ωB97X-D3(BJ) predicts that gaseous SiF3(iPr-amd)⁻ (doublet, anion of: (N,N'-diisopropylacetamidinato)trifluorosilane) (remark: the ion is at best metastable) has a Hirshfeld spin population on the N,N'-diisopropylacetamidinato ligand of 0.94.